Simulation summary

| Crystal | Space group | Case | Method | Remark | Result |
|---|---|---|---|---|---|
| Pd₈Al | #139 | - | vdW-DF | doubtful: it includes the strain energy of another functional's geometry | ΔEf -0.24 eV per atom |
| Mo₄S₃SeTe₄ | #156 | chlorine-for-tellurium substitution (Cl_Te) (site 1 of 4), 1 of 12 replaced | r2SCAN+rVV10 | - | length of lattice vector a 3.354 Å; lattice parameter c 26.64 Å; mean distance between the dopant and its 3 nearest neighbours 2.465 Å; per-atom volume change ΔV/V0 -1.358 % |
| CsMg₄As₃ | #123 | neutral arsenic vacancy defect (Vac_As) (8-fold site), 32-atom supercell | TASK | - | calculated E_LUMO − E_HOMO 0.000 eV |
| MgScPt | Pnma | (001) surface, 8.3 Å film | r²SCAN | - | E_vac − EF 3.39 eV |
| Zr6C3N2 | C2/m | - | r2SCAN+SOC | - | density of states N(E) averaged over approximately EF ± 0.4 eV 0.293 states/eV per atom |
| La₂Ir₂Ni | #71 | (100) face, 8.5 Å thick | r2SCAN+rVV10 | - | surface energy σ 1.55 J/m^2 |
| B19 VPt | - | (001) face, 4.7 Å thick | HSE | - | E_vac − EF 4.98 eV |
| YGaAl6N8 | P-42m | neutral Al vacancy (site 1 of 3), 32-atom cell, from the pure elements | r²SCAN | doubtful: the cell, or its vacuum, may be too small for this result | E_f 7.78 eV |
| Ti2STe3 | Pm | Bi substituting for Te (site 2 of 3), 1 in 12 | HSE06+D3(BJ) | - | density of states N(E) averaged over approximately EF ± 0.4 eV 0.254 states/eV per atom |
| CN | #58 | (010) face, 7.9 Å thick | r2SCAN+D3(BJ) | doubtful | E_vac − EF 4.36 eV |
| MgCdZn₂O₄ | #10 | silver-for-cadmium substitution (Ag_Cd), 1 of 4 replaced | HSE | - | calculated E_LUMO − E_HOMO 0.000 eV |
| W₂GaSi₃ | #99 | - | v2-sregTM | - | density of states N(E) averaged over approximately EF ± 0.4 eV 0.315 states/eV per atom |
| La₂ScZrAs₄ | #10 | neutral lanthanum vacancy defect (Vac_La) (site 2 of 2), 32-atom supercell | BEEF-vdW | - | density of states N(E) averaged over approximately EF ± 0.4 eV 0.234 states/eV per atom |
| WPt9Cu2 | P4/mmm | neutral Pt vacancy (site 1 of 4), 48-atom cell, from the pure elements | BEEF-vdW | doubtful: it includes the strain energy of another functional's geometry | E_f 0.91 eV |
| ZrCoSi | Pnma | (010) surface, 5.7 Å film | r2SCAN+rVV10 | - | density of states N(E) averaged over approximately EF ± 0.2 eV 0.673 states/eV per atom |
| SrIn2Bi | - | (100) film, about 10 Å thick (on the ordered crystal's own axes), with Ga for the outermost In | TM | - | E_vac − EF 3.42 eV |